First-principles data

phonons alone in r2SCAN, at 300 K run on rock-salt ScSe in Fm-3m finished: mean free path of electrons at 300 K in r2SCAN, with any correction for spin-orbit coupling = 1.8 nm, phonon-limited resistivity at 300 K in r2SCAN, with any correction for spin-orbit coupling = 55.80 μΩ cm
phonons alone in r2SCAN, at 300 K run on tetragonal Nb3Ge2 in P4/mbm, tetragonal finished: mean free path of electrons at 300 K in r2SCAN, with any correction for spin-orbit coupling = 2.7 nm, phonon-limited resistivity at 300 K in r2SCAN, with any correction for spin-orbit coupling = 64.40 μΩ cm
phonons alone in r2SCAN, at 300 K run on Cu3Al in C2/m finished: mean free path of electrons at 300 K in r2SCAN, with any correction for spin-orbit coupling = 18.6 nm, phonon-limited resistivity at 300 K = 5.03 μΩ cm
phonons alone in r2SCAN, at 300 K run on rhombohedral Sc4ZnAl3 in R-3m, rhombohedral finished: mean free path of electrons at 300 K in r2SCAN, with any correction for spin-orbit coupling = 11.1 nm, phonon-limited resistivity at 300 K = 17.86 μΩ cm
the Boltzmann equation for a metal (on r2SCAN's electron-phonon coupling, with PBEsol's spin-orbit correction) run on D03 Ta3W finished: mean free path of electrons at 300 K in r2SCAN, with any correction for spin-orbit coupling = 5.2 nm, phonon-limited resistivity at 300 K in r2SCAN, with any correction for spin-orbit coupling = 10.91 μΩ cm, resistivity at 300 K of a square wire 8 nm wide in r2SCAN, with any correction for spin-orbit coupling = 17.2 μΩ cm, Drude lifetime of the electrons at 300 K in r2SCAN, with any correction for spin-orbit coupling = 6.7 fs, ratio of the highest to the lowest resistivity by direction in r2SCAN, with any correction for spin-orbit coupling = 1.00, phonon-limited resistivity at 300 K along the best direction in r2SCAN, with any correction for spin-orbit coupling = 10.91 μΩ cm
phonons alone in r2SCAN, at 300 K run on tetragonal Zr4CN in I41md, tetragonal finished: mean free path of electrons at 300 K in r2SCAN, with any correction for spin-orbit coupling = 4.2 nm, phonon-limited resistivity at 300 K = 42.62 μΩ cm
phonons alone in r2SCAN, at 300 K run on monoclinic Ti2NiSi2 in C2/m, monoclinic finished: mean free path of electrons at 300 K in r2SCAN, with any correction for spin-orbit coupling = 2.7 nm, phonon-limited resistivity at 300 K = 90.31 μΩ cm
phonons alone in r2SCAN, at 300 K run on monoclinic K5OCl in C2/c, monoclinic finished: mean free path of electrons at 300 K in r2SCAN, with any correction for spin-orbit coupling = 15.2 nm, phonon-limited resistivity at 300 K = 36.09 μΩ cm
the Boltzmann equation for a metal (on r2SCAN's electron-phonon coupling, with PBEsol's spin-orbit correction) run on Ta2CAs in P63/mmc finished: mean free path of electrons at 300 K in r2SCAN, with any correction for spin-orbit coupling = 7.6 nm, phonon-limited resistivity at 300 K in r2SCAN, with any correction for spin-orbit coupling = 18.12 μΩ cm, resistivity at 300 K of a square wire 8 nm wide in r2SCAN, with any correction for spin-orbit coupling = 27.1 μΩ cm, Drude lifetime of the electrons at 300 K in r2SCAN, with any correction for spin-orbit coupling = 9.7 fs, ratio of the highest to the lowest resistivity by direction in r2SCAN, with any correction for spin-orbit coupling = 1.27, phonon-limited resistivity at 300 K along the best direction in r2SCAN, with any correction for spin-orbit coupling = 15.58 μΩ cm
phonons alone in r2SCAN, at 300 K run on rhombohedral Li2PdSi in R-3m, rhombohedral finished: mean free path of electrons at 300 K in r2SCAN, with any correction for spin-orbit coupling = 8.0 nm, phonon-limited resistivity at 300 K = 13.85 μΩ cm
the Boltzmann equation for a metal (on r2SCAN's electron-phonon coupling, with PBEsol's spin-orbit correction) run on hcp Hf in P63/mmc, hexagonal finished: mean free path of electrons at 300 K in r2SCAN, with any correction for spin-orbit coupling = 5.0 nm, phonon-limited resistivity at 300 K in r2SCAN, with any correction for spin-orbit coupling = 31.19 μΩ cm, resistivity at 300 K of a square wire 8 nm wide in r2SCAN, with any correction for spin-orbit coupling = 45.7 μΩ cm, Drude lifetime of the electrons at 300 K in r2SCAN, with any correction for spin-orbit coupling = 9.3 fs, ratio of the highest to the lowest resistivity by direction = 1.07, phonon-limited resistivity at 300 K along the best direction = 29.80 μΩ cm
phonons alone in r2SCAN, at 300 K run on ScVC2 in P-6m2 finished: mean free path of electrons at 300 K in r2SCAN, with any correction for spin-orbit coupling = 9.8 nm, phonon-limited resistivity at 300 K = 13.78 μΩ cm
the Boltzmann equation for a metal (on r2SCAN's electron-phonon coupling, with PBEsol's spin-orbit correction) run on rhombohedral CuGeAsTe in R3m, rhombohedral finished: mean free path of electrons at 300 K in r2SCAN, with any correction for spin-orbit coupling = 8.4 nm, phonon-limited resistivity at 300 K in r2SCAN, with any correction for spin-orbit coupling = 55.04 μΩ cm, resistivity at 300 K of a square wire 8 nm wide in r2SCAN, with any correction for spin-orbit coupling = 94.0 μΩ cm, Drude lifetime of the electrons at 300 K = 15.4 fs, ratio of the highest to the lowest resistivity by direction in r2SCAN, with any correction for spin-orbit coupling = 1.49, phonon-limited resistivity at 300 K along the best direction in r2SCAN, with any correction for spin-orbit coupling = 48.97 μΩ cm
the Boltzmann equation for a metal (on r2SCAN's electron-phonon coupling, with PBEsol's spin-orbit correction) run on rhombohedral Bi3Te4 in R-3m, rhombohedral finished: mean free path of electrons at 300 K in r2SCAN, with any correction for spin-orbit coupling = 1.7 nm, phonon-limited resistivity at 300 K in r2SCAN, with any correction for spin-orbit coupling = 198.60 μΩ cm, resistivity at 300 K of a square wire 8 nm wide in r2SCAN, with any correction for spin-orbit coupling = 183.3 μΩ cm, Drude lifetime of the electrons at 300 K in r2SCAN, with any correction for spin-orbit coupling = 3.2 fs, ratio of the highest to the lowest resistivity by direction = 2.03, phonon-limited resistivity at 300 K along the best direction = 164.93 μΩ cm
the Boltzmann equation for a metal (on r2SCAN's electron-phonon coupling, with PBEsol's spin-orbit correction) run on orthorhombic BaPt3Zn2 in Cmmm, orthorhombic finished: mean free path of electrons at 300 K in r2SCAN, with any correction for spin-orbit coupling = 10.0 nm, phonon-limited resistivity at 300 K in r2SCAN, with any correction for spin-orbit coupling = 31.53 μΩ cm, resistivity at 300 K of a square wire 8 nm wide in r2SCAN, with any correction for spin-orbit coupling = 54.9 μΩ cm, Drude lifetime of the electrons at 300 K in r2SCAN, with any correction for spin-orbit coupling = 15.2 fs, ratio of the highest to the lowest resistivity by direction = 2.26, phonon-limited resistivity at 300 K along the best direction = 24.49 μΩ cm
phonons alone in r2SCAN, at 300 K run on tetragonal Ba4Nb3O10 in I4/mmm, tetragonal finished: mean free path of electrons at 300 K in r2SCAN, with any correction for spin-orbit coupling = 10.8 nm, phonon-limited resistivity at 300 K in r2SCAN, with any correction for spin-orbit coupling = 20.18 μΩ cm